{"formula": "BiIn2GaS6", "sg": "P21/m", "xc": "r2SCAN+rVV10", "max. phonon frequency [cm^-1]": 414, "highest long-wavelength LO phonon frequency ωLO [cm^-1]": 414, "average phonon frequency ⟨ω⟩ [cm^-1]": 193, "Debye characteristic temperature from the first moment of the phonon spectrum [K]": 371, "width of the largest phonon bandgap [cm^-1]": 27, "E_ZPE [meV/atom]": 35.9}
{"formula": "WMoTe₃Se", "sg": "P6̄m2, hexagonal", "xc": "r2SCAN+rVV10", "max. phonon frequency [cm^-1]": 296, "average phonon frequency ⟨ω⟩ [cm^-1]": 162, "Debye characteristic temperature from the first moment of the phonon spectrum [K]": 311, "width of the largest phonon bandgap [cm^-1]": 0, "E_ZPE [meV/atom]": 30.2, "constant-volume specific heat capacity at 298 K [kJ/(kg K)]": 0.190}
{"formula": "GeAsS", "sg": "Pnna", "xc": "r2SCAN+rVV10", "max. phonon frequency [cm^-1]": 416, "average phonon frequency ⟨ω⟩ [cm^-1]": 204, "Debye characteristic temperature from the first moment of the phonon spectrum [K]": 392, "width of the largest phonon bandgap [cm^-1]": 61, "E_ZPE [meV/atom]": 38.0, "constant-volume specific heat capacity at 298 K [kJ/(kg K)]": 0.377}
{"formula": "Ti(SO4)2", "sg": "R3", "xc": "DFT (r2SCAN)", "max. phonon frequency [cm^-1]": 1407, "highest long-wavelength LO phonon frequency ωLO [cm^-1]": 1407, "average phonon frequency ⟨ω⟩ [cm^-1]": 515, "Debye characteristic temperature from the first moment of the phonon spectrum [K]": 989, "width of the largest phonon bandgap [cm^-1]": 211, "E_ZPE [meV/atom]": 95.9}
{"formula": "BaAu2F8", "sg": "I-4", "xc": "DFT (r2SCAN)", "max. phonon frequency [cm^-1]": 647, "highest long-wavelength LO phonon frequency ωLO [cm^-1]": 640, "average phonon frequency ⟨ω⟩ [cm^-1]": 253, "Debye characteristic temperature from the first moment of the phonon spectrum [K]": 485, "width of the largest phonon bandgap [cm^-1]": 264, "E_ZPE [meV/atom]": 47.0}
{"formula": "GeAs₂O₇", "sg": "P1̄, triclinic", "xc": "DFT (r2SCAN)", "max. phonon frequency [cm^-1]": 999, "average phonon frequency ⟨ω⟩ [cm^-1]": 442, "Debye characteristic temperature from the first moment of the phonon spectrum [K]": 848, "width of the largest phonon bandgap [cm^-1]": 140, "E_ZPE [meV/atom]": 82.2, "constant-volume specific heat capacity at 298 K [kJ/(kg K)]": 0.513}
{"formula": "K₃B₆O₁₀Cl", "sg": "R3m, rhombohedral", "xc": "DFT (r2SCAN)", "max. phonon frequency [cm^-1]": 1468, "highest long-wavelength LO phonon frequency ωLO [cm^-1]": 1439, "average phonon frequency ⟨ω⟩ [cm^-1]": 583, "Debye characteristic temperature from the first moment of the phonon spectrum [K]": 1119, "width of the largest phonon bandgap [cm^-1]": 118, "E_ZPE [meV/atom]": 108.5}
{"formula": "Rb3Mo2Br9", "sg": "P63/mmc", "xc": "r2SCAN+U+rVV10", "max. phonon frequency [cm^-1]": 260, "highest long-wavelength LO phonon frequency ωLO [cm^-1]": 258, "average phonon frequency ⟨ω⟩ [cm^-1]": 104, "Debye characteristic temperature from the first moment of the phonon spectrum [K]": 199, "width of the largest phonon bandgap [cm^-1]": 40, "E_ZPE [meV/atom]": 19.3}
{"formula": "DyNiP", "sg": "P63/mmc", "xc": "DFT (r2SCAN)", "max. phonon frequency [cm^-1]": 383, "average phonon frequency ⟨ω⟩ [cm^-1]": 193, "Debye characteristic temperature from the first moment of the phonon spectrum [K]": 371, "width of the largest phonon bandgap [cm^-1]": 95, "E_ZPE [meV/atom]": 36.0, "constant-volume specific heat capacity at 298 K [kJ/(kg K)]": 0.272}
{"formula": "quadruple perovskite TbCu₃Fe₄O₁₂", "xc": "r2SCAN+U", "max. phonon frequency [cm^-1]": 642, "highest long-wavelength LO phonon frequency ωLO [cm^-1]": 609, "average phonon frequency ⟨ω⟩ [cm^-1]": 362, "Debye characteristic temperature from the first moment of the phonon spectrum [K]": 695, "width of the largest phonon bandgap [cm^-1]": 17, "E_ZPE [meV/atom]": 67.3}
{"formula": "PtP₂O₆", "sg": "Pmna, orthorhombic", "xc": "DFT (r2SCAN)", "max. phonon frequency [cm^-1]": 1300, "highest long-wavelength LO phonon frequency ωLO [cm^-1]": 1285, "average phonon frequency ⟨ω⟩ [cm^-1]": 532, "Debye characteristic temperature from the first moment of the phonon spectrum [K]": 1020, "width of the largest phonon bandgap [cm^-1]": 86, "E_ZPE [meV/atom]": 98.9}
{"formula": "Ba₃AlHO₄", "sg": "Pnma, orthorhombic", "xc": "DFT (r2SCAN)", "max. phonon frequency [cm^-1]": 840, "average phonon frequency ⟨ω⟩ [cm^-1]": 325, "Debye characteristic temperature from the first moment of the phonon spectrum [K]": 623, "width of the largest phonon bandgap [cm^-1]": 136, "E_ZPE [meV/atom]": 60.4, "constant-volume specific heat capacity at 298 K [kJ/(kg K)]": 0.349}
{"formula": "Ca₅TeSe₄", "sg": "I4/m, tetragonal", "xc": "r2SCAN+rVV10", "max. phonon frequency [cm^-1]": 270, "highest long-wavelength LO phonon frequency ωLO [cm^-1]": 270, "average phonon frequency ⟨ω⟩ [cm^-1]": 147, "Debye characteristic temperature from the first moment of the phonon spectrum [K]": 283, "width of the largest phonon bandgap [cm^-1]": 0, "E_ZPE [meV/atom]": 27.4}
{"formula": "AsSe₂", "sg": "C2, monoclinic", "xc": "r2SCAN+rVV10", "max. phonon frequency [cm^-1]": 282, "average phonon frequency ⟨ω⟩ [cm^-1]": 141, "Debye characteristic temperature from the first moment of the phonon spectrum [K]": 271, "width of the largest phonon bandgap [cm^-1]": 51, "E_ZPE [meV/atom]": 26.2, "constant-volume specific heat capacity at 298 K [kJ/(kg K)]": 0.306}
{"formula": "FeB", "sg": "Cmcm, orthorhombic", "xc": "DFT (r2SCAN)", "max. phonon frequency [cm^-1]": 820, "average phonon frequency ⟨ω⟩ [cm^-1]": 415, "Debye characteristic temperature from the first moment of the phonon spectrum [K]": 796, "width of the largest phonon bandgap [cm^-1]": 130, "E_ZPE [meV/atom]": 77.2, "constant-volume specific heat capacity at 298 K [kJ/(kg K)]": 0.534}
{"formula": "BaNi₁₂B₆", "sg": "R3̄m, rhombohedral", "xc": "DFT (r2SCAN)", "max. phonon frequency [cm^-1]": 613, "average phonon frequency ⟨ω⟩ [cm^-1]": 299, "Debye characteristic temperature from the first moment of the phonon spectrum [K]": 574, "width of the largest phonon bandgap [cm^-1]": 137, "E_ZPE [meV/atom]": 55.7, "constant-volume specific heat capacity at 298 K [kJ/(kg K)]": 0.430}
{"formula": "Na₃BiMg₂O₆", "sg": "C2/m, monoclinic", "xc": "DFT (r2SCAN)", "max. phonon frequency [cm^-1]": 617, "highest long-wavelength LO phonon frequency ωLO [cm^-1]": 617, "average phonon frequency ⟨ω⟩ [cm^-1]": 324, "Debye characteristic temperature from the first moment of the phonon spectrum [K]": 622, "width of the largest phonon bandgap [cm^-1]": 8, "E_ZPE [meV/atom]": 60.3}
{"formula": "KPuO₂(CO₃)", "sg": "P6₃/mmc, hexagonal", "xc": "DFT (r2SCAN)", "max. phonon frequency [cm^-1]": 1537, "highest long-wavelength LO phonon frequency ωLO [cm^-1]": 1537, "average phonon frequency ⟨ω⟩ [cm^-1]": 451, "Debye characteristic temperature from the first moment of the phonon spectrum [K]": 864, "width of the largest phonon bandgap [cm^-1]": 385, "E_ZPE [meV/atom]": 83.8}
{"formula": "Sc₆IrO₁₂", "sg": "R3̄, rhombohedral", "xc": "DFT (r2SCAN)", "max. phonon frequency [cm^-1]": 760, "average phonon frequency ⟨ω⟩ [cm^-1]": 374, "Debye characteristic temperature from the first moment of the phonon spectrum [K]": 717, "width of the largest phonon bandgap [cm^-1]": 9, "E_ZPE [meV/atom]": 69.5, "constant-volume specific heat capacity at 298 K [kJ/(kg K)]": 0.546}
{"formula": "KErO₂", "sg": "R3̄m, rhombohedral", "xc": "DFT (r2SCAN)", "max. phonon frequency [cm^-1]": 534, "highest long-wavelength LO phonon frequency ωLO [cm^-1]": 529, "average phonon frequency ⟨ω⟩ [cm^-1]": 260, "Debye characteristic temperature from the first moment of the phonon spectrum [K]": 499, "width of the largest phonon bandgap [cm^-1]": 17, "E_ZPE [meV/atom]": 48.4}
{"formula": "chalcopyrite CdSiSb₂", "xc": "r2SCAN+rVV10", "max. phonon frequency [cm^-1]": 354, "highest long-wavelength LO phonon frequency ωLO [cm^-1]": 341, "average phonon frequency ⟨ω⟩ [cm^-1]": 161, "Debye characteristic temperature from the first moment of the phonon spectrum [K]": 309, "width of the largest phonon bandgap [cm^-1]": 144, "E_ZPE [meV/atom]": 30.0}
{"formula": "ScGe₃", "sg": "Cmcm, orthorhombic", "xc": "DFT (r2SCAN)", "max. phonon frequency [cm^-1]": 261, "average phonon frequency ⟨ω⟩ [cm^-1]": 162, "Debye characteristic temperature from the first moment of the phonon spectrum [K]": 310, "width of the largest phonon bandgap [cm^-1]": 0, "E_ZPE [meV/atom]": 30.1, "constant-volume specific heat capacity at 298 K [kJ/(kg K)]": 0.359}
{"formula": "arsenopyrite-type RhSb₂", "xc": "DFT (r2SCAN)", "remark": "may be too low, without LO-TO splitting", "max. phonon frequency [cm^-1]": 236}
{"formula": "In₂Te₂Se", "sg": "Cc, monoclinic", "xc": "r2SCAN+rVV10", "max. phonon frequency [cm^-1]": 235, "highest long-wavelength LO phonon frequency ωLO [cm^-1]": 235, "average phonon frequency ⟨ω⟩ [cm^-1]": 113, "Debye characteristic temperature from the first moment of the phonon spectrum [K]": 217, "width of the largest phonon bandgap [cm^-1]": 44, "E_ZPE [meV/atom]": 21.0}